Simulation summary

Task: estimate the PET-OMat-S+D3(BJ) (machine-learned potential) result for SnBiTe<sub>3</sub> in R-3.
Answer: frequency of the lowest Γ-point optical mode (negative values denote imaginary frequencies) 26.22 1/cm

Task: estimate the revTPSS result for La<sub>2</sub>ScZrP<sub>4</sub> in P2/m (on the lattice of Y2ScZrP4).
Answer: density of states N(E) averaged over approximately E<sub>F</sub> ± 0.2 eV 0.231 states/eV per atom